DFT results

Calculations on orthorhombic CSe<sub>2</sub> in Cmce (at 3 GPa) with DFT-PBEsol (remark: doubtful: it includes the strain energy of another functional's geometry) yield a H − H(P42/mnm) of -40.17 meV per atom. With RPA@r2SCAN, we obtain for orthorhombic CS<sub>2</sub> in Cmce (at 1.5 GPa) a H − H(P42/mnm) of -15.77 meV per atom. Calculations on orthorhombic CTe<sub>2</sub> in Pbcn (at 2 GPa) with r2SCAN+rVV10 (remark: doubtful) yield a H − H(P42/mnm) of -40.31 meV per atom.